GW (G₀W₀@PBE) gives InScO₃ (R3c) a calculated smallest direct gap of 4.247 eV.